O interstitial near the amorphous Al2O3/amorphous In3GaZn2O8 interface, a-Al2O3 side, 5.0 Å from interface 2, nearest neighbors 2 Al and 1 O (q = 0), 3 Al (q = -2) by TASK (remark: one site in one model; its depth differs with its charge; the same calculation in HSE06 missed its lab check) => (0/-2) charge transition level above the a-In3GaZn2O8 VBM 0.52 eV